{"formula": "Mg5Zn2O7", "sg": "R-3m", "xc": "GGA-PBEsol", "a-axis length [Å]": 2.994, "c lattice constant [Å]": 51.15}
{"formula": "Hf3Si3N8", "sg": "R3", "xc": "GGA-PBEsol", "a-axis length [Å]": 9.133, "c lattice constant [Å]": 6.667}
{"formula": "Na2MnCoAs2", "sg": "P-4m2", "xc": "GGA-PBEsol", "remark": "doubtful", "a-axis length [Å]": 3.882, "c lattice constant [Å]": 6.993}
{"formula": "V2H", "sg": "I4_1/amd", "case": "N_{H}, doped with 12.5% nitrogen", "xc": "r²SCAN", "a-axis length [Å]": 5.882, "c lattice constant [Å]": 6.695, "average bond length at the dopant site (2 nearest neighbors) [Å]": 1.907, "relative change in volume per atom [%]": 1.386}
{"formula": "Si2CGe", "sg": "Pm", "xc": "GGA-PBEsol", "a-axis length [Å]": 5.771, "cell parameter along the b axis [Å]": 3.461, "c lattice constant [Å]": 6.132}
{"formula": "Ga4As3Sb", "sg": "R3m", "case": "Si_{Ga} (site 1 of 4), doped with 6.25% silicon", "xc": "GGA-PBE", "a-axis length [Å]": 4.169, "c lattice constant [Å]": 40.51, "average bond length at the dopant site (4 nearest neighbors) [Å]": 2.469, "relative change in volume per atom [%]": 0.355}
{"formula": "calcite CaCO3", "sg": "R-3c", "xc": "GGA-PBEsol", "a-axis length [Å]": 5.006, "c lattice constant [Å]": 16.86, "density [g/cm³]": 2.725, "⟨dNN⟩ [Å]": 1.506, "mean Ca–neighbor distance (6 nearest neighbors) [Å]": 2.350, "experiment": "a = 4.99, c = 17.1 Å (calcite), density = 2.72 g/cm³ (calcite, from specific gravity)"}
{"formula": "CaYAsS", "sg": "P4/mmm", "xc": "GGA-PBEsol", "a-axis length [Å]": 4.028, "c lattice constant [Å]": 5.706, "density [g/cm³]": 4.233, "⟨dNN⟩ [Å]": 2.848, "closest atom–atom distance [Å]": 2.848}
{"formula": "Cd4ZnS3Se2", "sg": "R3m", "case": "Al_{Cd} (site 2 of 4), doped with 8.33% aluminum", "xc": "GGA-PBEsol", "a-axis length [Å]": 4.127, "c lattice constant [Å]": 50.54, "average bond length at the dopant site (4 nearest neighbors) [Å]": 2.303, "relative change in volume per atom [%]": -0.495}
{"formula": "cubic diamond (C)", "xc": "r²SCAN", "a-axis length [Å]": 3.557, "experiment": "a = 3.567 Å (diamond, 298 K, recovered after high-pressure laser heating, powder XRD)"}
{"formula": "CoPtSi2", "sg": "Pmc21", "case": "In substituting for Si (next to 4 Co, 2 Pt and 2 Si), 6.25% In", "xc": "GGA-PBE", "a-axis length [Å]": 3.379, "cell parameter along the b axis [Å]": 6.036, "c lattice constant [Å]": 5.391, "average bond length at the dopant site (8 nearest neighbors) [Å]": 2.658, "relative change in volume per atom [%]": 2.054}
{"formula": "Zr2TiSiO8", "sg": "I-4m2", "case": "La_{Zr} (site 1 of 2), 1 in every 6 substituted", "xc": "GGA-PBE", "a-axis length [Å]": 6.868, "c lattice constant [Å]": 6.277, "average bond length at the dopant site (8 nearest neighbors) [Å]": 2.416, "relative change in volume per atom [%]": 3.810}
{"formula": "alpha-Rh2O3", "xc": "GGA-PBE", "a-axis length [Å]": 5.184, "c lattice constant [Å]": 14.04, "density [g/cm³]": 7.737, "⟨dNN⟩ [Å]": 2.053, "closest atom–atom distance [Å]": 2.053, "experiment": "a = 5.11, c = 13.83 Å (D5_1 type (corundum)), density = 8.2 g/cm³ (rhombohedral)"}
{"formula": "SnC3O8", "sg": "C2", "xc": "GGA-PBEsol", "a-axis length [Å]": 5.861, "cell parameter along the b axis [Å]": 5.919, "c lattice constant [Å]": 6.527}
{"formula": "alpha-quartz SiO2", "sg": "P3_221", "case": "N_{O}, doped with 16.7% nitrogen", "xc": "GGA-PBEsol", "a-axis length [Å]": 4.972, "c lattice constant [Å]": 5.474, "average bond length at the dopant site (2 nearest neighbors) [Å]": 1.704}
{"formula": "ScCdInO4", "sg": "Imma", "xc": "GGA-PBE", "a-axis length [Å]": 6.473, "cell parameter along the b axis [Å]": 6.545, "c lattice constant [Å]": 9.245}